First-principles data

r²SCAN with semicore states predicts that an O atom (bonded to 3 Ga at 1.86 to 1.91 Å) in a-InGaO (In:Ga = 1:5) (defect-free, melt-quenched sample 5) (remark: such values missed their lab check; a learned potential made the glass) has a ¹⁷O QCC (C_Q) of 5.55 MHz. r²SCAN with a full core hole gives an O atom (neighbours In at 2.05 Å (which has 5 O), In at 2.13 Å (6 O), In at 2.17 Å (6 O)) in amorphous In-Ga oxide (In:Ga = 2:1) (defect-free, quenched sample 6, 1 eV broadening, energy scale calibrated to ZnO's measured peak) (remark: such values missed their lab check; a learned potential made the glass) an O K-edge absorption onset at a cross section of 0.25 Mb of 531.38 eV, an absorption-weighted mean photon energy ⟨E⟩ at the O K edge from 528 to 548 eV of 538.04 eV, an O K-edge XANES peak energy (peak 1 of 2) of 533.2 eV and an O K-edge XAS peak position (peak 2 of 2) of 538.5 eV. HSE06-D3(BJ)//r²SCAN+rVV10 with a ωB97M-V cluster correction predicts that the reaction O-Cu(acac)* + N2H4 → O-Cu(NHNH2)* + Hacac (co-reactant's ligand exchange; following O-H* + Cu(acac)2 → O-Cu(acac)* + Hacac; the grafted Cu is bonded to one O of the surface) on α-cristobalite SiO₂(101) with 4.9 single Si-OH groups per nm² (surface supercell of 1.63 nm²) (remark: not checked against measurements) has an adsorption energy of the reactant before it reacts (negative values mean binding) of -1.38 eV, a reaction energy ΔE, separated reactants → separated products of 0.63 eV, an energy of reaction from isolated reactants to adsorbed products, before any product desorbs of 0.47 eV and an energy needed to release the adsorbed product into the gas phase of 0.16 eV. optB88-vdW//rev-vdW-DF2 predicts that the reaction CH3OH* + F* → CH3O* + HF* on Pt(111) (remark: not checked against measurements) has a reaction energy E_rxn, non-interacting separate adsorbates of 0.06 eV. r²SCAN+rVV10 gives one NH3 molecule in glassy GeS₂ (at one cell's bottleneck, in a ring of 11 Ge and 11 S atoms, centred 2.4 Å from the nearest atom of the undisturbed glass, closest contact H to S 2.24 Å) (remark: not checked against measurements; a learned potential made the glass; the barrier is only a lower bound for its path; a lower path may be missing) an activation energy of permeability (peak of the lowest-barrier path across the glass, gas-phase reference) of 0.39 eV, a bottleneck energy of the easiest diffusion path through the glass, relative to the most stable site of 2.35 eV and a ZPE correction to the activation energy of permeation of 0.05 eV. transition-state theory on r²SCAN+rVV10 predicts that a single In adatom at an A step (with a square microfacet) of Au(111) (remark: this method missed its lab check on barriers) has a rate constant k(25 °C) per path for descent of the step by hopping of 8.3e+09 s⁻¹ and a rate constant k(100 °C) per path for descent of the step by hopping of 2.1e+10 s⁻¹. DFT-r2SCAN predicts that a complex of an interstitial H atom and a Cd vacancy in sphalerite-type cadmium telluride (charge -1, C3v symmetry, local vibrational mode: the 2nd highest of 2, a bend or wag of H across its bond to Te, 2-fold degenerate) has a Δω_harm (H→D at the defect) of -107.7 1/cm and a H/D wavenumber ratio in the harmonic approximation on deuteration of the defect of 1.397. DFT-HSE06 predicts that a Ga vacancy near the interface of HfO2 on GaAs(110) (5.0 Å into the GaAs from interface 2, the lower (110) face of GaAs against HfO2, at a site bonded to 4 As) (remark: one site in one model; a metastable level; the defect moves or rebonds away from this site; a broken-symmetry spin state; this method missed its lab check; includes rebonding) has an E_T,vert(0→-1) − E_V(GaAs) of 1.08 eV, a relaxation energy after the vertical transition from charge 0 to -1 of 0.80 eV and a mass-weighted displacement ΔQ between charge states 0 and -1 of 20.2 amu^½ Å. DFT-PBEsol gives F randomly substituted for Si in zirconium disilicide (No. 63) (5.9 defects per 100 lattice sites, i.e. 9% of the Si sublattice) (remark: many defects may have changed form on relaxing) an electronic density of states at the Fermi energy, N(E_F) of 0.29 states/(eV atom). DFT-r2SCAN gives the Cl-doped (112̄3)[11̄00] symmetric tilt GB in hcp Ru (one solute per 0.83 nm² of GB, occupying the Ru site that is most compressed) (remark: this method missed its lab check) an energy change on moving the solute from a substitutional site in bulk Ru to the segregation site of -0.31 eV. TASK on r²SCAN+rVV10 geometries predicts that a shorted capacitor of polar (Pca21) Hf0.5Zr0.5O2 (001) on Ti-ended TiN(111) and under Ta-ended TaN(111) (8 cation planes thick, ordered alloy, rock-salt TiN and rock-salt TaN strained to fit the film, abrupt single-domain model, polarization counted from cubic fluorite, at the top electrode) (remark: the same calculation in r2SCAN+rVV10 missed its lab check; an electrode reconstructed; includes any change in the interface's bonding) has a Φ_n(P away from electrode) − Φ_n(P toward electrode) of -0.89 eV. r²SCAN+rVV10 with HSE06 band edges gives Al on Mg's site in MgZnSe2 (P-4m2) (an ordered alloy, with the pure elements as reservoirs) (remark: not checked against measurements) a defect formation energy E^f for a mid-gap Fermi level of 0.66 eV and a stable charge state q at midgap E_F of 1 e. PBEsol on HSE06 geometries predicts that a complex of Si replacing Hf and Sc replacing Hf in baddeleyite-type hafnium oxide (charge -2, spin 1/2, about C1 symmetry, nucleus: Si with 3 O at 1.66 to 1.68 Å, part of the defect and with the most spin) (remark: the isotropic part lacks core polarization) has a ²⁹Si isotropic hyperfine coupling constant of -1513 MHz and an anisotropic ²⁹Si hyperfine constant b (A∥ = a + 2b) of -54.5 MHz. HSE06 on r²SCAN geometries gives an O atom (bonded to 2 In and 1 Ga; 2.79 Å from the defect) at interstitial H (charge +1; as a hydroxyl; nearest metals Zn at 2.4 Å, Ga at 2.4 Å, In at 2.4 Å, Zn at 2.6 Å and In at 2.7 Å) in a-In–Ga–Zn–O with cation ratio In:Ga:Zn = 2:1:3 (remark: such values missed their lab check; a learned potential made the glass; includes a lasting rearrangement of the glass; the sign means little, as η is near 1) a ¹⁷O QCC (C_Q) of 5.29 MHz. DFT-r2SCAN predicts that H_i defect in amorphous In-Al-Zn oxide, cation ratio In:Al:Zn = 3:1:2 (charge +1, hydroxyl O bonded to Zn at 2.04 Å and In at 2.22 and 2.26 Å, next O at 1.75 Å from H) (remark: a learned potential made the glass; this method's wavenumbers just missed their lab check) has a harmonic O–H bond-stretching wavenumber of 3213 1/cm, an oxygen–hydrogen bond length of 0.990 Å and a Bader charge on H of 0.61 e. ωB97M-V/SMD//B3LYP-D4 gives the aqueous cleavage of the Si-C bond of SiF3-CH2SiH3 (a cluster model of SiC or SiCO) by HF with H3O⁺ (3 additional explicit water molecules, 1 M preassociated etchant, associative pathway) (remark: this method missed its lab check) a Gibbs energy of activation at 25 °C taken as the largest increase from the reactants or any preceding minimum of 150.2 kJ mol⁻¹ and a log10 of the Eyring rate constant per bond (s⁻¹) at 25 °C and 1 M preassociated etchant of -13.5. r²SCAN+rVV10 on r²SCAN geometries gives Ir interstitial in a-TiSi₂O₆ (defect charge -1, E_F at mid-gap, mean over cells (lowest-energy site in each)) (remark: not checked against measurements; a learned potential made the glass; the glass settled further in some cells) a dissolution energy relative to bulk Ir of 4.56 eV and an incorporation energy relative to an isolated Ir atom of -3.01 eV. G0W0@ωB97X-D3(BJ)//ωB97X-D3(BJ) gives gaseous TiOF (name: fluorooxotitanium) (remark: not checked against measurements) a vertical ionization energy from occupied level 1 (counted from the HOMO, degenerate levels as one) of 8.3 eV, a vertical ionization energy from occupied level 2 (counted from the HOMO, degenerate levels as one) of 11.2 eV, a vertical ionization energy from occupied level 3 (counted from the HOMO, degenerate levels as one) of 11.5 eV, a vertical ionization energy from occupied level 4 (counted from the HOMO, degenerate levels as one) of 13.7 eV, a vertical ionization energy from occupied level 5 (counted from the HOMO, degenerate levels as one) of 14.3 eV and a vertical ionization energy from occupied level 6 (counted from the HOMO, degenerate levels as one) of 26.5 eV. DFT-r2SCAN gives an O atom (of a hydroxyl; neighbours Ga at 1.87 Å (which has 4 O), Zn at 2.10 Å (4 O), Zn at 2.25 Å (4 O); H at 0.986 Å; 0.99 Å from the defect) at interstitial H (charge -1; as a hydroxyl; nearest metals Ga at 2.4 Å, Ga at 2.6 Å, Ga at 2.6 Å, Zn at 2.7 Å and Zn at 2.8 Å) in a-In–Ga–Zn–O with cation ratio In:Ga:Zn = 1:1:4 (remark: not checked against measurements; a learned potential made the glass; it may ionize in a larger cell; metals trap two of the electrons, and in HSE06 such forms are almost never as stable as charge +1; includes a lasting rearrangement of the glass; without the cell's charged background, about 0.2 eV higher per unit of positive charge; with the core hole its sign may differ) an O 1s binding energy shift without final-state effects, relative to the O average in the defect-free film of 1.41 eV and an initial-state ΔBE(O 1s) vs. the same atom without the defect of 1.30 eV. RPBE predicts that a Co self-adatom on Co(0001) with 25 at.% Ga in the outermost layer (remark: the same calculation in r2SCAN+rVV10 missed its lab check on metal adatoms; the added element's arrangement is assumed) has an E_ads (vs. isolated atom, negative = bound) of -3.226 eV. r²SCAN with half a core hole gives an O atom (neighbours Ga at 1.84 Å (which has 4 O), Ga at 1.86 Å (4 O), In at 2.16 Å (5 O)) in amorphous InGaZnO4 (cooled at 3 K/ps) (defect-free, quenched sample 6, 1 eV broadening, energy scale calibrated to ZnO's measured peak) (remark: not checked against measurements; a learned potential made the glass) a cross section at the 1st of 2 maxima in the O K-edge NEXAFS spectrum of 1.11 Mb and a cross section at the 2nd of 2 maxima in the O K-edge NEXAFS of 1.03 Mb. transition-state theory on r²SCAN+rVV10 gives the etch step (*N)3Si(NH2) + HF(g) + HF(g) → (*N)3SiF + HF(g) + NH3(g) (HF replacing NH2, with a second HF as the proton's relay) on amorphous Si3N4 with 4.3 NH2 and 4.3 NH per nm² (initial Si site coordination: 4 N at 1.73/1.73/1.79/1.79 Å, A_cell = 1.16 nm²) (remark: this method missed its lab check on barriers; a higher saddle may lie on the way; its edge-sharing tetrahedra may be unusually reactive; one patch of a glass that a learned potential made; one site of one small amorphous model; the saddle covers only a later part of the step; the surface is metastable, as it has a lower form) a log10 of the first-order rate constant in s⁻¹ for reaction of the adsorbed reactant at 25 °C of -1.0, a log10 of the first-order rate constant in s⁻¹ for reaction of the adsorbed reactant at 250 °C of 4.7 and a log10 of the first-order rate constant in s⁻¹ for reaction of the adsorbed reactant at 600 °C of 7.7. r²SCAN+rVV10 gives polar orthorhombic (Pca21) ZrO2 with Zn on 3.12% of the cation sites and compensating vacancies on 1.56% of the O sites (clamped to the polar phase's (001) plane at +2% biaxial strain, in its own lowest orientation, one quasi-random Zr31ZnO63 cell) a CN_eff(Zn) of 4.9, a mean bond length of zinc atoms of 2.082 Å, a CN_eff(Zr) of 6.5, a mean bond length of zirconium atoms of 2.149 Å, a CN_eff(O) of 3.3 and a mean bond length of oxygen atoms of 2.147 Å. RPBE + harmonic transition-state theory on rescaled r²SCAN geometries and vibrations predicts that Ar diffusing interstitially in molybdenum mononitride (No. 62) (in its stable configuration Ar displaces N and occupies its site, along [010], where diffusion is fastest) (remark: not checked against measurements; the small cell strains the interstitial, raising its energy; the barrier along one axis is at rougher settings; one hop wasn't confirmed by a DFT saddle, so a barrier may be higher; most of the impurity would be trapped at vacancies, so a measured diffusivity would be lower) has a log10 of the diffusion coefficient in m²/s at 100 °C of -33.9, a log10 of the diffusion coefficient in m²/s at 400 °C of -22.2, a log10 of the diffusion coefficient in m²/s at 800 °C of -16.7, a diffusion activation energy Q (from the slope of the Arrhenius plot at 400 °C) of 1.96 eV and a log₁₀[D₀/(m² s⁻¹)] at 400 °C of -7.5. DFT-HSE06 predicts that a Ga vacancy in cubic gallium antimonide (ground-state structure at each charge state q) (remark: the spin is unsure; not checked against measurements) has an E_f(strained) − E_f(unstrained) for q = -1 at E_F = E_VBM, hydrostatic ΔV/V_0 = -1.5% of -125 meV, an E_f(strained) − E_f(unstrained) for q = -1 at E_F = E_VBM, hydrostatic ΔV/V_0 = +1.5% of 104 meV, a ΔE_f at -2% biaxial strain in the (001) plane, lowest-energy defect orientation, q = -1, E_F = E_VBM of -449 meV, a ΔE_f at +2% biaxial strain in the (001) plane, lowest-energy defect orientation, q = -1, E_F = E_VBM of -71 meV, a strain-induced shift in formation energy for the lowest-energy defect orientation, uniaxial stress along [110], -1% strain, q = -1, E_F = E_VBM of -138 meV and a strain-induced shift in formation energy for the lowest-energy defect orientation, uniaxial stress along [110], +1% strain, q = -1, E_F = E_VBM of -39 meV. DD-PBE0 on HSE06 geometries predicts that Ni replacing Ti in anatase titanium dioxide (charge +2, spin 1, about C2 symmetry, nucleus: Ti with 6 O at 1.87 to 2.37 Å, 2.37 Å from the atom with the most spin, mean of 2 alike) (remark: not checked against measurements; a lower, rearranged state exists) has an e²qQ/h of ⁴⁷Ti of 32.6 MHz. r²SCAN ΔSCF predicts that a complex of an interstitial H atom and Hf replacing La in A-lanthanum oxide (charge +2, on the O site with 4 La at 2.37 to 2.45 Å, atom: O with 1 H at 0.99 Å, 5 La at 2.53 to 2.96 Å and 2 O at 2.64 to 2.88 Å, 1.0 Å from the defect) (remark: such values missed their lab check) has an O 1s BE shift referenced to the same crystallographic site in the pristine host of 2.40 eV, an O 1s binding energy minus its site-averaged value in the defect-free lattice of 2.14 eV, an initial-state component of the oxygen 1s XPS chemical shift, referenced to the same crystallographic site in the defect-free host of 1.46 eV and a core-hole screening component of the oxygen 1s XPS chemical shift vs. the same crystallographic site in the defect-free crystal of 0.94 eV. DFT-HSE06 gives a Ga-site vacancy close to the interface of SiO₂ on the polar Al₀.₂₅Ga₀.₇₅N faces (5.8 Å into the Al₀.₂₅Ga₀.₇₅N from interface 1, the metal face, (0001), of Al₀.₂₅Ga₀.₇₅N against SiO₂, site bonded to 4 N) (remark: one site in one model; the defect moves or rebonds away from this site) a total spin magnetization in charge state +3 of 0.00 μ_B and a minimum nitrogen–nitrogen separation across the vacancy in the +3 charge state of 1.25 Å. r²SCAN+rVV10 predicts that a neutral Sb atom on P's site in bare InP(111)A(2×2) slab (surface supercell of 1.80 nm²) has a mean length of the Sb atom's bonds to the host (in the second atomic layer (a fourfold site)) of 2.83 Å, a mean length of the Sb atom's bonds to the host (in the second atomic layer (a threefold site)) of 2.81 Å, an average Sb bond length to host neighbours, 4th atomic layer of 2.78 Å and a mean distance from antimony in the sixth atomic layer to its bonded host neighbours of 2.75 Å. r²SCAN ΔSCF on r²SCAN+rVV10 geometries predicts that a surface Zr atom (bonded to 6 O, and to C of the adsorbate; 0.9 Å below the adsorbate-free surface's top heavy atom) beside intact adsorbed AlMe2Cl on clean (1̄11) face of ZrO₂ in the monoclinic phase (surface coverage 0.75 nm⁻²) (remark: its lab check passed, but had no case like this; its calibration, in a metal, may not carry over; less sure for a transition metal in a compound) has a Zr 3d5/2 binding energy (referenced to the vacuum level of the adsorbate-free surface, calibrated to one measured line) of 186.88 eV. self-consistent HSE06 on r²SCAN+rVV10 geometries predicts that a polar o-phase (Pca21) Hf₀.₅Zr₀.₅O₂ (001) layer between two grounded Rh (001) contacts (8-cation-layer film, cation-ordered, fcc Rh electrodes strained to the film's lattice, monodomain, sharp interfaces, polarization referenced to the cubic fluorite phase) (remark: not checked against measurements; the electrode is strained by up to 6.2%; an electrode reconstructed; a hybrid is unreliable in the metal) has a through-thickness electric field in the film (positive along P, negative against it) of 3.9 MV/cm. DD-PBE0 predicts that H interstitial in amorphous In-Ga-O (In:Ga = 3:1) (Δμ = 0 relative to ½H₂, E_F = CBM, sample 7 with 180 atoms) (remark: a learned potential made the glass; not checked against measurements; includes a lasting rearrangement of the glass) has a defect formation energy at the lowest-energy site (q = -1, OH beside two trapped electrons) of 0.22 eV.